First-principles data

3C-SiC (space group F-43m), B on C's site next to B on Si's site, 3C polytype, charge +1, C3v symmetry; PBEsol at r2SCAN's lattice (remark: may depend on the cell's size and k-points); ⟨d(B–C)⟩ over 3 C neighbours of the defect B closest to C 1.642 Å; ⟨d(B–Si)⟩ over 3 Si neighbours of the defect B closest to Si 1.957 Å